First-principles data

Q: What does a mean-field microkinetic model on rev-vdW-DF2 (worse than guessing on published processes) give for thermal ALD of RhAl on Al/Rh-terminated RhAl(110) from Rh(C2H4)2Cp, then Al(CH3CH(CH2)CH3)3 (doses: 10 Pa for 2 s then 100 Pa for 10 s, with 5 s purges) (remark: this model missed its lab check; the model has no sink for the precursor's carbon, so any that stays limits growth; no growth of RhAl, with solid C favoured; that may be false, as this functional puts deposition too far uphill; the co-reactant alone keeps depositing its own metal; not yet steady)?
A: The net Al growth per cycle (200 °C) is 0.29 atoms/nm² and the net Rh growth per cycle (200 °C) is 0.014 atoms/nm².